Computed values

At the r²SCAN level, an In atom (bonded to 6 O; 2.44 Å from the defect) at interstitial H (charge +1; as a hydroxyl; nearest metals Zn at 2.3 Å, In at 2.4 Å, In at 2.4 Å, In at 2.6 Å and In at 3.7 Å) in amorphous InZnO_x (In/Zn = 5/1) (remark: such values missed their lab check, which had only other elements; a learned potential made the glass) shows a quadrupole coupling C_Q of ¹¹⁵In of 220 MHz and a field-gradient asymmetry η of 0.17. According to r²SCAN, an In atom (bonded to 6 O; 2.74 Å from the defect) at interstitial H (charge -1; as a hydroxyl; nearest metals Ga at 2.4 Å, Ga at 2.5 Å, Zn at 2.5 Å, In at 2.7 Å and In at 2.7 Å) in amorphous In-Ga-Zn oxide (In:Ga:Zn = 3:2:1) (remark: such values missed their lab check, which had only other elements; a learned potential made the glass; it may ionize in a larger cell; metals trap two of the electrons, and in HSE06 such forms are almost never as stable as charge +1) has a quadrupole coupling C_Q of ¹¹⁵In of 155 MHz and a field-gradient asymmetry η of 0.76. At the LAK on r²SCAN geometries level, an In atom (bonded to 5 O; 3.74 Å from the defect) (the higher in coupling of 2 such) at an O vacancy holding two H (charge 0; as two H on metals; the missing O was bonded to 2 In and 1 Ga; nearest metals Ga at 1.9 Å, In at 2.0 Å, In at 2.1 Å, In at 3.4 Å and In at 3.8 Å) in amorphous InGaO_x (In/Ga = 2/1) (remark: such values missed their lab check, which had only other elements; a learned potential made the glass; the structure isn't a minimum in HSE06; includes a lasting rearrangement of the glass; the sign means little, as η is near 1) shows a quadrupole coupling C_Q of ¹¹⁵In of 352 MHz. According to HSE06 on r²SCAN geometries, an In atom (bonded to 5 O; to 6 O without the defect; 2.72 Å from the defect) at an O vacancy (charge 0; the missing O was bonded to 2 In, 1 Ga and 1 Zn; nearest metals Zn at 1.5 Å, Ga at 1.6 Å, In at 2.7 Å, In at 2.7 Å and Zn at 3.2 Å) in amorphous InGaZnO_x (In/Ga/Zn molar ratio 2/1/2) (remark: such values missed their lab check, which had only other elements; a learned potential made the glass) has a quadrupole coupling C_Q of ¹¹⁵In of -250 MHz. At the r²SCAN level, an In atom (bonded to 5 O; 3.81 Å from the defect) at an O vacancy (charge +2; the missing O was bonded to 1 In and 2 Ga; nearest metals Ga at 2.0 Å, Ga at 2.1 Å, In at 2.2 Å, Ga at 3.3 Å and Ga at 3.5 Å) in amorphous InGaO_x (In/Ga = 1/2) (remark: such values missed their lab check, which had only other elements; a learned potential made the glass) shows a quadrupole coupling C_Q of ¹¹⁵In of -188 MHz and a field-gradient asymmetry η of 0.89. At the LAK on r²SCAN geometries level, an In atom (bonded to 5 O at 2.02 to 2.38 Å) in amorphous In2O3 (defect-free, quenched sample 7) (remark: such values missed their lab check, which had only other elements; a learned potential made the glass) shows a quadrupole coupling C_Q of ¹¹⁵In of 320 MHz. At the r²SCAN with semicore states level, an In atom (bonded to 5 O at 2.07 to 2.26 Å) in amorphous InGaZnO_x (In/Ga/Zn molar ratio 4/1/1) (defect-free, quenched sample 7) (remark: such values missed their lab check, which had only other elements; a learned potential made the glass) shows a quadrupole coupling C_Q of ¹¹⁵In of -158 MHz. At the r²SCAN level, an In atom (bonded to 5 O; 3.75 Å from the defect) at interstitial H (charge -1; as H on metal; nearest metals Ga at 1.8 Å, In at 1.9 Å, Zn at 3.0 Å, In at 3.4 Å and In at 3.4 Å) in amorphous In-Ga-Zn oxide (In:Ga:Zn = 3:1:1) (remark: such values missed their lab check, which had only other elements; a learned potential made the glass; usually not the lowest form at this charge) shows a quadrupole coupling C_Q of ¹¹⁵In of -218 MHz and a field-gradient asymmetry η of 0.63. At the r²SCAN with semicore states level, an In atom (bonded to 5 O at 2.09 to 2.32 Å) in amorphous InGaZnO_x (In/Ga/Zn molar ratio 2/1/3) (defect-free, quenched sample 3) (remark: such values missed their lab check, which had only other elements; a learned potential made the glass) shows a quadrupole coupling C_Q of ¹¹⁵In of -184 MHz. At the r²SCAN level, an In atom (bonded to 5 O; 3.22 Å from the defect) at an O vacancy with one H 3.6 Å away (charge -1; as H on metal; the missing O was bonded to 2 In and 1 Ga; the metals nearest to the vacant site are Zn at 1.5 Å, In at 1.9 Å, Zn at 2.1 Å, Zn at 2.6 Å and Ga at 3.0 Å) in a-InGaZnO4 model prepared by cooling at 270 K/ps (remark: such values missed their lab check, which had only other elements; a learned potential made the glass; metals trap two of the electrons, and in HSE06 such forms are almost never as stable as charge +1; includes a lasting rearrangement of the glass) shows a quadrupole coupling C_Q of ¹¹⁵In of 174 MHz and a field-gradient asymmetry η of 0.45. At the LAK on r²SCAN geometries level, an In atom (with a share of the trapped electrons; neighbours O at 2.08, 2.08 and 2.31 Å; nearest metal In at 2.66 Å; 3.72 Å from the defect) at interstitial H (charge -1; as a hydroxyl; nearest metals In at 2.5 Å, In at 2.5 Å, In at 2.8 Å, In at 3.0 Å and In at 3.3 Å) in amorphous InGaO_x (In/Ga = 3/1) (remark: such values missed their lab check, which had only other elements; a learned potential made the glass; it may ionize in a larger cell; metals trap two of the electrons, and in HSE06 such forms are almost never as stable as charge +1; includes a lasting rearrangement of the glass) shows a quadrupole coupling C_Q of ¹¹⁵In of 559 MHz and a field-gradient asymmetry η of 0.54. At the LAK on r²SCAN geometries level, an In atom (bonded to 5 O; 3.05 Å from the defect) at an O vacancy (charge 0; the missing O was bonded to 3 In and 1 Zn; nearest metals Zn at 1.6 Å, In at 2.0 Å, In at 2.0 Å, In at 2.9 Å and In at 3.1 Å) in amorphous InZnO_x (In/Zn = 1/1) (remark: such values missed their lab check, which had only other elements; a learned potential made the glass) shows a quadrupole coupling C_Q of ¹¹⁵In of -88 MHz.